First-principles data

Q: What does HISS give for a (010)-cut slab of Pd₆AuZn₂ (t_film ≈ 11 Å, surface ∥ parent {001}_tet, Cu replacing the outermost Pd)?
A: The work function is 4.2 eV.

Task: estimate the DFT-HSE06 result for a (110)-oriented surface of TiNb₃ [#225] (18.4 Å thick).
Answer: work function 4.6 eV